Calculated properties

GaAl₂B₂Sb₅ (Imm2, #44) / PET-OMAD-S (machine-learned potential) / cell volume per atom: 24.0 Å³/atom
dinickel germanide (P6₃/mmc, #194), -1% biaxial strain in the (0001) plane / PBEsol / cell volume per atom: 11.3 Å³/atom
Rb₂ZrCl₂I₄ (C2/m, #12) / r2SCAN+SOC / formation energy from the elements: -1.78 eV atom⁻¹
HgZn₃Se₃Te (P3m1, #156) / PET-OMat-S (machine-learned potential) / bulk modulus B_0: 47 GPa